Relaxed structures from a DFT study of Li on Al's site in YAl3N4 (Cm)

They can include metastable forms and reference structures, such as a clean host or a free molecule. Learned potentials proposed many of the starting structures, and made any amorphous part.

A periodic cell (Al26LiN36Y9, charge +1, atomic moments summing to 0.7 μB), relaxed in r2SCAN with forces of up to 0.27 eV/Å left:
72
Lattice="0 -9.8123 0 9.1326 0 5.0285 -8.6343 -4.9061 5.0669" pbc="T T T"
N 0.111 -8.256 1.224
N 0.11 -1.558 1.224
N 0.128 -4.907 1.377
Al 1.82 -8.204 2.008
Al 1.819 -1.608 2.008
Al 1.843 -4.907 2.091
Al -1.313 -8.179 2.442
Al -1.314 -1.631 2.441
Al -1.354 -4.907 2.473
Al 4.388 -9.81 2.666
N -1.24 -9.812 3.411
N 4.718 -4.907 3.4
N 4.571 -8.108 3.49
N -1.274 -6.551 3.496
N -1.273 -3.26 3.495
N 4.576 -1.705 3.485
N 1.245 -8.197 3.828
N 1.246 -1.612 3.828
N -4.594 -9.813 3.945
N 1.315 -4.905 3.955
N -4.507 -6.52 4.058
N -4.51 -3.293 4.056
Al 0.383 -9.812 4.391
Al 0.417 -6.571 4.438
Al 6.34 -4.908 4.431
Al 0.417 -3.242 4.439
Al -5.465 -11.46 4.486
Al -5.465 -8.166 4.485
Al 6.17 -8.009 4.47
Al -5.518 -4.908 4.499
Al 6.171 -1.809 4.471
Y -2.687 -9.815 5.04
Y 3.055 -11.502 5.11
Y -8.594 -11.435 5.058
Y -8.591 -8.19 5.058
Y 3.051 -8.125 5.114
Y 3.258 -4.907 5.08
Y -2.593 -6.395 5.28
Y -2.597 -3.42 5.275
N 0.276 -12.888 6.378
N -2.569 -11.505 6.391
N 3.376 -9.815 6.354
N 6.063 -8.186 6.448
N -2.568 -8.126 6.391
N 0.276 -6.741 6.378
N 6.065 -1.627 6.448
N -5.841 -11.447 6.493
N 0.125 -9.813 6.483
N -5.841 -8.178 6.492
N 3.436 -6.516 6.46
N -5.753 -4.906 6.528
N 6.07 -4.907 6.484
N 3.435 -3.296 6.458
Li -0.328 -4.909 6.942
Al -0.786 -11.442 7.083
Al 5.081 -9.812 7.096
Al -0.785 -8.186 7.084
Al 5.135 -6.526 7.185
Al 5.134 -3.288 7.184
N -2.314 -4.907 7.253
Al -4.113 -11.429 7.483
Al 1.922 -9.815 7.514
Al -4.112 -8.197 7.481
Al 1.894 -6.562 7.491
Al 1.894 -3.252 7.49
N 2.054 -11.446 8.492
N 2.055 -8.183 8.489
N -1.735 -4.897 8.51
N 1.951 -4.909 8.531
N -1.403 -11.453 8.972
N -1.401 -8.173 8.972
Y 0.207 -4.906 9.893

A periodic cell (Al26LiN36Y9, charge +2, atomic moments summing to 1.4 μB), relaxed in r2SCAN with forces of up to 0.45 eV/Å left:
72
Lattice="0 -9.8123 0 9.1326 0 5.0285 -8.6343 -4.9061 5.0669" pbc="T T T"
Y -0.024 -9.809 0.013
N 0.1 -8.133 1.327
N 0.101 -4.953 1.341
N 0.123 -1.663 1.335
Al 1.782 -8.135 2.079
Al 1.8 -4.928 2.085
Al 1.801 -1.707 2.076
Al -1.377 -8.188 2.445
Al -1.381 -4.982 2.444
Al -1.401 -1.625 2.387
Al 4.222 -9.782 2.637
N 4.688 -8.171 3.338
N -1.394 -3.282 3.348
N -1.21 -9.844 3.4
N 4.687 -1.573 3.361
N -1.299 -6.604 3.546
N 4.635 -4.865 3.46
N 1.321 -8.24 3.92
N 1.196 -4.933 3.938
N -4.816 -3.317 3.948
N 1.251 -1.706 3.934
N -4.623 -9.821 3.966
N 7.16 -9.83 4.062
N -4.454 -6.569 4.117
Al 0.285 -3.302 4.208
Al 0.394 -9.86 4.434
Al 6.309 -8.229 4.44
Al 6.323 -1.615 4.447
Al -5.489 -8.184 4.52
Al 0.398 -6.64 4.49
Al 6.267 -4.907 4.465
Al -5.543 -11.337 4.602
Al -5.515 -5.081 4.572
Y -2.861 -12.944 4.99
Y -2.697 -9.591 4.976
Y 3.179 -1.718 5.048
Y 3.227 -8.17 5.088
Y 3.115 -4.959 5.082
Y -2.504 -6.219 5.354
N -0.486 -3.238 6.142
N -1.259 -4.274 6.164
N -2.728 -11.293 6.29
N 3.328 -9.868 6.352
N -2.542 -8.015 6.429
N 0.285 -6.809 6.429
N 3.48 -3.33 6.366
N -5.857 -11.437 6.549
N 0.071 -9.892 6.514
N -5.838 -8.204 6.532
N 5.997 -8.198 6.508
N 3.433 -6.565 6.458
N 6.06 -4.972 6.487
N -5.867 -4.926 6.522
N 5.997 -1.653 6.475
Al 5.203 -3.325 7.034
Al -1.076 -11.307 7.117
Al 5.04 -9.841 7.108
Al -0.81 -8.203 7.144
Al 5.126 -6.573 7.201
Al -4.128 -11.371 7.496
Al 1.877 -9.864 7.504
Al -4.078 -8.165 7.493
Al 1.91 -6.659 7.49
Li -0.324 -5.221 7.496
Al 2.634 -3.325 7.946
N 2.051 -11.472 8.53
N 2.044 -8.244 8.518
N 2.037 -5.012 8.517
N -1.529 -11.459 8.945
N -1.455 -8.196 9.009
Y 0.426 -11.452 10.02
Y 0.486 -8.208 10.085

A periodic cell (Al53LiN72Y18, charge -2), relaxed in r2SCAN:
144
Lattice="-6.4205 -3.2708 -10.0826 -5.9223 -11.4476 0.0128 -11.8446 6.5415 0.0256" pbc="T T T"
Y -12.346 -8.179 -10.06
Y -18.191 -9.811 -10.036
Y -18.184 -6.544 -10.026
N -18.273 -8.18 -8.767
N -12.203 -13.082 -8.723
N -15.333 -10.028 -8.732
N -12.17 -9.819 -8.729
N -12.169 -6.54 -8.729
N -15.325 -6.326 -8.736
N -18.108 -4.882 -8.687
N -12.202 -3.278 -8.732
N -18.116 -1.63 -8.713
N -12.198 -0.025 -8.708
N -18.124 1.628 -8.711
N -21.418 -8.175 -8.57
N -9.511 -8.182 -8.607
N -21.364 -4.91 -8.58
N -9.519 -4.918 -8.605
N -15.441 -3.216 -8.616
N -9.527 -1.689 -8.619
N -15.451 0.012 -8.605
Al -10.482 -9.818 -7.989
Li -16.423 -8.184 -7.981
Al -22.34 -6.541 -7.955
Al -10.484 -6.547 -7.987
Al -16.369 -4.897 -8.001
Al -10.496 -3.287 -7.994
Al -16.404 -1.619 -7.98
Al -10.463 -0.008 -8.018
Al -16.414 1.64 -7.968
Al -13.72 -9.835 -7.682
Al -13.717 -6.523 -7.679
Al -19.618 -8.176 -7.586
Al -19.592 -4.91 -7.594
Al -7.757 -4.91 -7.629
Al -13.685 -3.269 -7.621
Al -19.594 -1.638 -7.601
Al -7.768 -1.641 -7.636
Al -13.678 0.004 -7.609
N -13.563 -8.18 -6.691
N -13.553 -11.457 -6.635
N -19.513 -6.519 -6.588
N -7.63 -6.544 -6.641
N -13.553 -4.902 -6.631
N -19.47 -3.264 -6.612
N -7.631 -3.277 -6.645
N -13.559 -1.642 -6.627
N -13.601 1.615 -6.602
N -11.051 -9.813 -6.125
N -11.053 -6.543 -6.123
N -16.967 -4.908 -6.103
N -11.06 -3.275 -6.126
N -16.969 -1.632 -6.106
N -5.14 -1.634 -6.128
N -11.068 0 -6.123
N -16.986 1.634 -6.101
N -17.103 -8.178 -5.895
Al -11.95 -11.44 -5.616
Al -11.966 -8.179 -5.641
Al -17.886 -6.551 -5.562
Al -11.946 -4.911 -5.609
Al -17.85 -3.281 -5.597
Al -6.023 -3.269 -5.618
Al -11.941 -1.631 -5.611
Al -17.863 -0.004 -5.588
Al -11.973 1.647 -5.578
Y -15.109 -8.167 -5.1
Y -9.142 0.027 -5.056
Y -9.131 -9.828 -5.039
Y -9.134 -6.548 -5.036
Y -15.043 -4.914 -5.016
Y -9.135 -3.262 -5.043
Y -15.044 -1.647 -5.01
Y -3.224 -1.637 -5.02
Y -15.071 1.626 -4.989
N -8.982 -11.444 -3.665
N -8.97 -8.191 -3.708
N -14.897 -6.562 -3.684
N -8.961 -4.903 -3.71
N -14.887 -3.278 -3.659
N -8.98 -1.615 -3.72
N -14.906 -0.019 -3.652
N -8.989 1.665 -3.709
N -12.218 -8.178 -3.577
N -6.3 -6.549 -3.578
N -12.225 -4.911 -3.567
N -18.138 -3.282 -3.551
N -6.302 -3.264 -3.582
N -12.232 -1.637 -3.561
N -6.305 0.017 -3.592
N -14.903 3.268 -3.65
N -18.174 -6.518 -3.486
N -12.262 1.609 -3.503
Al -7.264 -8.198 -2.967
Al -7.273 -1.611 -2.979
Al -7.285 1.659 -2.97
Al -13.191 -6.555 -2.937
Al -19.12 -4.908 -2.898
Al -7.269 -4.905 -2.948
Al -13.178 -3.276 -2.916
Al -13.2 -0.01 -2.91
Al -13.195 3.27 -2.917
Al -10.452 -8.175 -2.588
Al -16.375 -6.543 -2.566
Al -10.439 -4.906 -2.584
Al -16.367 -3.284 -2.55
Al -4.543 -3.27 -2.572
Al -10.451 -1.631 -2.588
Al -4.55 0.007 -2.582
Al -10.467 1.646 -2.589
Al -16.386 -0.016 -2.546
N -10.336 -9.808 -1.59
N -10.307 -6.542 -1.626
N -16.219 -4.912 -1.564
N -4.421 -4.914 -1.593
N -10.311 -3.268 -1.628
N -16.256 -1.651 -1.559
N -4.424 -1.63 -1.588
N -10.334 0.006 -1.601
N -10.332 3.274 -1.586
N -7.819 -8.217 -1.134
N -13.728 -6.551 -1.062
N -7.825 -4.905 -1.098
N -7.825 -1.594 -1.147
N -1.909 -0.007 -1.069
N -7.837 1.649 -1.097
N -13.724 -3.262 -1.046
N -13.767 -0.008 -1.041
N -13.773 3.267 -1.045
Al -8.721 -9.819 -0.562
Al -8.706 -6.576 -0.565
Al -2.806 -4.913 -0.562
Al -8.707 -3.235 -0.569
Al -2.808 -1.635 -0.559
Al -8.72 0.015 -0.584
Al -8.712 3.284 -0.568
Al -14.592 -4.908 -0.517
Al -14.637 -1.651 -0.529
Y -5.935 -8.177 0.012
Y -17.727 -4.906 0.037
Y -5.951 -1.641 0.008
Y -11.823 -0.005 0.024
Y -5.918 1.636 0.005
Y -11.831 3.269 0.017

A periodic cell (Al53LiN72Y18), relaxed in r2SCAN with forces of up to 0.18 eV/Å left:
144
Lattice="-6.4205 -3.2708 -10.0826 -5.9223 -11.4476 0.0128 -11.8446 6.5415 0.0256" pbc="T T T"
Y -12.349 -11.444 -10.051
Y -12.349 -8.173 -10.052
Y -12.364 -4.906 -10.062
Y -18.139 -9.661 -9.757
Y -18.112 -6.689 -9.732
N -12.204 -13.1 -8.722
N -15.351 -10.032 -8.712
N -12.213 -9.802 -8.703
N -12.2 -6.539 -8.704
N -15.343 -6.327 -8.712
N -18.132 -4.924 -8.659
N -12.219 -3.241 -8.743
N -18.148 -1.669 -8.719
N -12.222 0.017 -8.701
N -18.13 1.626 -8.712
N -21.36 -8.182 -8.553
N -9.538 -8.179 -8.604
N -21.402 -4.886 -8.574
N -9.541 -4.923 -8.613
N -15.46 -3.219 -8.619
N -9.533 -1.695 -8.622
N -15.483 -0.013 -8.614
Li -15.964 -8.181 -8.103
Al -10.509 -13.068 -7.963
Al -10.523 -9.79 -7.971
N -17.911 -8.18 -7.952
Al -10.506 -6.549 -7.973
Al -16.354 -4.869 -7.983
Al -10.509 -3.288 -7.994
Al -16.441 -1.639 -7.973
Al -10.448 -0.045 -8.012
Al -16.432 1.614 -7.952
Al -13.734 -9.859 -7.643
Al -13.718 -6.495 -7.639
Al -19.68 -4.86 -7.597
Al -7.776 -4.918 -7.628
Al -13.693 -3.262 -7.62
Al -7.775 -1.663 -7.628
Al -19.626 -1.635 -7.602
Al -13.757 -0.042 -7.619
Al -19.746 -8.178 -7.42
N -13.593 -11.478 -6.622
N -13.685 -8.176 -6.616
N -7.666 -6.551 -6.627
N -19.64 -6.46 -6.575
N -13.58 -4.88 -6.606
N -19.501 -3.256 -6.594
N -7.668 -3.29 -6.634
N -13.576 -1.645 -6.617
N -13.726 1.554 -6.589
N -17.372 -8.179 -6.482
N -11.11 -9.8 -6.108
N -11.102 -6.554 -6.104
N -16.966 -4.9 -6.106
N -11.071 -3.285 -6.119
N -16.981 -1.634 -6.096
N -5.188 -1.638 -6.13
N -11.082 -0.015 -6.141
N -17.029 1.626 -6.104
Al -12.079 1.537 -5.664
Al -11.989 -11.441 -5.604
Al -12.033 -8.171 -5.581
Al -6.053 -6.556 -5.604
Al -17.996 -6.441 -5.65
Al -11.965 -4.91 -5.581
Al -17.875 -3.265 -5.586
Al -6.063 -3.279 -5.616
Al -11.956 -1.659 -5.599
Y -15.362 -8.15 -5.193
Y -9.18 -9.79 -5.022
Y -9.177 -6.534 -5.011
Y -15.037 -4.909 -4.96
Y -9.155 -3.292 -5.01
Y -15.051 -1.671 -4.981
Y -3.316 -1.617 -4.972
Y -9.161 -0.005 -5.025
Y -15.159 1.602 -4.937
N -9.011 1.734 -3.797
N -8.989 -11.414 -3.66
N -8.994 -8.162 -3.665
N -14.884 -6.636 -3.714
N -9.005 -1.647 -3.679
N -18.141 -6.552 -3.594
N -6.304 -6.553 -3.557
N -9.018 -4.915 -3.632
N -14.852 -3.283 -3.591
N -6.321 -3.277 -3.572
N -14.898 -0.043 -3.63
N -6.334 0.016 -3.589
N -12.228 1.647 -3.609
N -14.913 3.266 -3.645
N -12.205 -8.173 -3.534
N -12.23 -4.918 -3.524
N -18.132 -3.28 -3.545
N -12.223 -1.645 -3.543
Al -7.284 -1.622 -2.961
Al -7.309 1.687 -3.001
Al -7.276 -8.191 -2.948
Al -13.172 -6.572 -2.895
Al -19.12 -4.899 -2.924
Al -7.294 -4.916 -2.921
Al -13.184 -0.018 -2.919
Al -13.2 3.267 -2.947
Al -13.142 -3.284 -2.835
Al -16.356 -6.554 -2.576
Al -4.558 -3.28 -2.559
Al -4.563 0.013 -2.569
Al -10.438 1.667 -2.602
Al -10.473 -8.163 -2.53
Al -10.487 -4.914 -2.493
Al -16.367 -3.28 -2.531
Al -10.474 -1.648 -2.545
Al -16.381 -0.034 -2.517
N -10.337 -9.82 -1.572
N -16.2 -4.932 -1.571
N -4.421 -4.922 -1.586
N -4.433 -1.635 -1.594
N -10.338 0.034 -1.626
N -10.324 3.288 -1.589
N -10.396 -6.553 -1.475
N -10.402 -3.257 -1.485
N -16.234 -1.667 -1.525
N -7.821 -8.222 -1.112
N -7.851 -4.906 -1.064
N -7.834 -1.594 -1.125
N -1.898 -0.028 -1.091
N -7.859 1.659 -1.128
N -13.755 3.26 -1.066
N -13.646 -6.535 -0.977
N -13.745 -0.004 -1.043
N -13.626 -3.289 -0.925
Al -8.719 -9.838 -0.563
Al -2.809 -1.649 -0.57
Al -8.724 0.027 -0.596
Al -8.7 3.299 -0.557
Al -8.714 -6.596 -0.543
Al -14.589 -4.913 -0.524
Al -8.715 -3.219 -0.55
Al -14.608 -1.662 -0.502
Al -14.648 1.625 -0.534
Y -17.732 -4.914 0.024
Y -11.807 -0.051 0.013
Y -5.941 1.676 -0.02
Y -11.826 3.253 0.022

A periodic cell (Al53LiN72Y18, charge +2, atomic moments summing to 1.4 μB), relaxed in r2SCAN with forces of up to 0.11 eV/Å left:
144
Lattice="-6.4205 -3.2708 -10.0826 -5.9223 -11.4476 0.0128 -11.8446 6.5415 0.0256" pbc="T T T"
Y -18.143 -9.661 -9.819
Y -18.101 -6.684 -9.78
N -12.218 -3.223 -8.753
N -12.207 -13.102 -8.748
N -15.359 -10.021 -8.726
N -12.212 -9.803 -8.731
N -12.207 -6.531 -8.726
N -15.357 -6.327 -8.723
N -18.121 -4.96 -8.666
N -18.142 -1.674 -8.724
N -12.217 0.066 -8.709
N -18.136 1.622 -8.732
N -21.349 -8.181 -8.561
N -9.538 -8.18 -8.617
N -21.388 -4.895 -8.573
N -9.544 -4.923 -8.634
N -15.462 -3.215 -8.618
N -9.54 -1.683 -8.637
N -15.471 0 -8.61
Li -15.682 -8.176 -8.14
Al -10.533 -13.044 -7.978
Al -10.526 -9.788 -7.989
Al -10.511 -6.548 -7.992
Al -16.342 -4.859 -7.984
Al -10.505 -3.286 -8.009
Al -16.439 -1.633 -7.974
Al -10.44 -0.042 -8.023
Al -16.457 1.595 -7.963
N -17.751 -8.183 -7.759
Al -13.708 -9.871 -7.649
Al -13.699 -6.472 -7.642
Al -19.674 -4.862 -7.612
Al -7.784 -4.919 -7.644
Al -13.688 -3.247 -7.632
Al -7.778 -1.667 -7.649
Al -19.627 -1.637 -7.614
Al -13.751 -0.034 -7.631
Al -19.862 -8.177 -7.376
N -7.668 -3.29 -6.654
N -13.591 -11.485 -6.642
N -17.301 -8.175 -6.551
N -13.731 -8.171 -6.638
N -7.67 -6.552 -6.639
N -19.573 -6.498 -6.581
N -13.579 -4.863 -6.616
N -19.492 -3.27 -6.601
N -13.563 -1.625 -6.621
N -13.661 1.595 -6.589
N -11.124 -9.792 -6.131
N -11.119 -6.558 -6.126
N -16.949 -4.875 -6.098
N -11.06 -3.289 -6.131
N -16.974 -1.622 -6.1
N -5.18 -1.636 -6.148
N -11.061 -0.028 -6.137
N -17.027 1.628 -6.12
Al -11.984 -11.438 -5.622
Al -12.046 -8.17 -5.604
Al -6.059 -6.553 -5.613
Al -11.956 -4.907 -5.599
Al -6.065 -3.277 -5.635
Al -17.874 -3.23 -5.582
Al -11.943 -1.683 -5.6
Al -18.019 -6.293 -5.536
Al -12.104 1.393 -5.544
Y -15.347 -8.148 -5.127
Y -9.196 -9.778 -5.042
Y -9.191 -6.524 -5.03
Y -15.008 -4.904 -4.955
Y -9.143 -3.29 -5.019
Y -15.046 -1.671 -4.987
Y -3.323 -1.605 -4.983
Y -9.129 -0.009 -5.025
Y -15.171 1.594 -4.946
N -8.988 1.729 -3.784
N -8.983 -11.405 -3.682
N -8.994 -8.155 -3.684
N -14.864 -6.63 -3.7
N -8.995 -1.649 -3.679
N -14.908 3.268 -3.677
N -12.203 -8.174 -3.554
N -18.127 -6.544 -3.599
N -6.298 -6.548 -3.568
N -9.019 -4.915 -3.637
N -14.837 -3.278 -3.593
N -6.316 -3.279 -3.591
N -14.882 -0.038 -3.639
N -6.329 0.012 -3.611
N -12.21 1.65 -3.61
N -12.227 -4.917 -3.535
N -18.124 -3.274 -3.548
N -12.212 -1.642 -3.549
Al -7.277 -8.179 -2.967
Al -7.27 -1.627 -2.968
Al -7.278 1.679 -2.997
Al -7.288 -11.405 -2.944
Al -13.146 -6.576 -2.904
Al -7.29 -4.916 -2.935
Al -13.185 -0.04 -2.904
Al -13.211 3.269 -2.949
Al -13.126 -3.28 -2.848
Al -10.47 -8.172 -2.553
Al -16.332 -6.544 -2.558
Al -4.555 -3.281 -2.576
Al -10.465 -1.638 -2.555
Al -4.561 0.016 -2.583
Al -10.407 1.663 -2.581
Al -10.489 -4.91 -2.514
Al -16.358 -3.272 -2.54
Al -16.377 -0.032 -2.527
N -10.339 -9.819 -1.587
N -16.183 -4.924 -1.572
N -4.41 -4.92 -1.603
N -4.421 -1.636 -1.623
N -10.327 0.035 -1.624
N -10.316 3.292 -1.59
N -10.407 -6.558 -1.484
N -10.406 -3.248 -1.487
N -16.217 -1.665 -1.534
N -7.826 -8.216 -1.13
N -7.859 -4.903 -1.073
N -7.821 -1.592 -1.129
N -1.899 -0.019 -1.104
N -7.847 1.658 -1.127
N -13.75 3.262 -1.084
N -13.63 -6.539 -0.981
N -13.728 -0.005 -1.042
N -13.601 -3.285 -0.928
Al -8.722 -9.832 -0.575
Al -8.706 -6.596 -0.564
Al -8.699 -3.21 -0.567
Al -2.807 -1.646 -0.587
Al -8.709 0.026 -0.592
Al -8.693 3.292 -0.557
Al -14.574 -4.908 -0.546
Al -14.601 -1.656 -0.506
Al -14.643 1.625 -0.543
Y -5.929 -8.175 0.003
Y -17.74 -4.921 0.006
Y -5.926 -4.892 0.009
Y -5.918 -1.614 0.005
Y -11.793 -0.057 0.018
Y -5.923 1.693 -0.022
Y -11.83 3.243 0.011

A periodic cell (Al53LiN72Y18, charge -1, atomic moments summing to 0.8 μB), relaxed in r2SCAN:
144
Lattice="-6.4205 -3.2708 -10.0826 -5.9223 -11.4476 0.0128 -11.8446 6.5415 0.0256" pbc="T T T"
Y -12.355 -11.445 -10.067
Y -12.348 -8.176 -10.06
Y -18.186 -9.768 -9.965
Y -18.17 -6.583 -9.947
N -12.206 -13.084 -8.726
N -15.336 -10.023 -8.725
N -12.18 -9.812 -8.723
N -12.177 -6.54 -8.722
N -15.329 -6.33 -8.726
N -18.115 -4.893 -8.683
N -12.209 -3.268 -8.737
N -18.124 -1.636 -8.717
N -12.208 -0.01 -8.712
N -18.127 1.633 -8.715
N -21.397 -8.174 -8.569
N -9.519 -8.18 -8.609
N -21.374 -4.902 -8.58
N -9.526 -4.919 -8.611
N -15.45 -3.217 -8.618
N -9.534 -1.687 -8.621
N -15.46 0.008 -8.611
N -18.153 -8.182 -8.536
Li -16.222 -8.182 -8.059
Al -10.492 -9.808 -7.985
Al -22.347 -6.534 -7.953
Al -10.489 -6.546 -7.984
Al -16.365 -4.89 -7.997
Al -10.501 -3.287 -7.997
Al -16.415 -1.622 -7.98
Al -10.461 -0.015 -8.021
Al -16.422 1.635 -7.967
Al -13.719 -9.845 -7.673
Al -13.713 -6.508 -7.669
Al -19.622 -4.89 -7.598
Al -7.764 -4.911 -7.632
Al -13.689 -3.267 -7.623
Al -19.604 -1.634 -7.606
Al -7.774 -1.645 -7.637
Al -13.706 -0.011 -7.614
Al -19.66 -8.175 -7.524
N -13.597 -8.178 -6.666
N -13.569 -11.461 -6.633
N -19.563 -6.493 -6.577
N -7.642 -6.545 -6.641
N -13.563 -4.894 -6.621
N -19.479 -3.258 -6.611
N -7.648 -3.279 -6.646
N -13.566 -1.643 -6.627
N -13.651 1.592 -6.59
N -11.067 -9.807 -6.121
N -11.068 -6.545 -6.119
N -16.971 -4.906 -6.103
N -11.064 -3.276 -6.126
N -16.97 -1.63 -6.105
N -5.163 -1.634 -6.134
N -11.077 0 -6.13
N -17.007 1.634 -6.109
N -17.214 -8.176 -5.993
Al -11.965 -11.438 -5.616
Al -11.981 -8.175 -5.623
Al -17.945 -6.488 -5.572
Al -6.032 -6.548 -5.615
Al -11.952 -4.909 -5.602
Al -17.859 -3.27 -5.597
Al -6.043 -3.271 -5.623
Al -11.948 -1.642 -5.611
Al -12.03 1.587 -5.587
Y -15.165 -8.161 -5.129
Y -9.143 -9.816 -5.036
Y -9.146 -6.544 -5.032
Y -15.043 -4.904 -4.999
Y -9.144 -3.272 -5.034
Y -15.045 -1.651 -5.001
Y -3.27 -1.632 -5.003
Y -9.15 0.013 -5.049
Y -15.117 1.621 -4.97
N -8.986 -11.435 -3.664
N -8.982 -8.182 -3.697
N -14.895 -6.584 -3.696
N -8.981 -4.908 -3.687
N -8.989 -1.625 -3.707
N -8.997 1.689 -3.741
N -12.218 -8.175 -3.568
N -6.303 -6.549 -3.575
N -12.23 -4.911 -3.556
N -18.141 -3.281 -3.553
N -14.879 -3.277 -3.636
N -6.309 -3.267 -3.582
N -12.231 -1.637 -3.558
N -14.904 -0.024 -3.644
N -6.316 0.018 -3.594
N -14.908 3.268 -3.647
N -18.165 -6.526 -3.518
N -12.25 1.621 -3.533
Al -7.271 -8.194 -2.965
Al -7.277 -1.614 -2.975
Al -7.291 1.668 -2.982
Al -13.185 -6.558 -2.929
Al -19.125 -4.903 -2.905
Al -7.278 -4.908 -2.942
Al -13.168 -3.277 -2.894
Al -13.197 -0.012 -2.912
Al -13.202 3.269 -2.923
Al -10.462 -8.172 -2.573
Al -16.373 -6.544 -2.569
Al -10.456 -4.908 -2.561
Al -4.55 -3.272 -2.567
Al -10.46 -1.635 -2.576
Al -4.557 0.011 -2.579
Al -10.457 1.652 -2.591
Al -16.375 -3.279 -2.549
Al -16.387 -0.021 -2.538
N -10.34 -9.81 -1.585
N -10.336 -6.545 -1.583
N -16.223 -4.916 -1.571
N -4.422 -4.916 -1.592
N -10.342 -3.264 -1.587
N -16.25 -1.656 -1.55
N -4.429 -1.631 -1.593
N -10.335 0.015 -1.609
N -10.329 3.28 -1.591
N -7.82 -8.217 -1.13
N -7.836 -4.904 -1.09
N -7.829 -1.593 -1.142
N -1.911 -0.012 -1.078
N -7.848 1.654 -1.11
N -13.768 3.266 -1.051
N -13.709 -6.538 -1.04
N -13.697 -3.274 -1.01
N -13.759 -0.007 -1.042
Al -8.724 -9.822 -0.563
Al -8.706 -6.582 -0.56
Al -2.806 -4.913 -0.561
Al -8.707 -3.229 -0.565
Al -2.812 -1.638 -0.564
Al -8.722 0.018 -0.587
Al -8.711 3.289 -0.566
Al -14.611 -4.907 -0.527
Al -14.63 -1.652 -0.521
Y -17.739 -4.905 0.031
Y -5.949 -1.639 0.01
Y -11.819 -0.01 0.021
Y -5.928 1.643 -0.004
Y -11.83 3.269 0.017
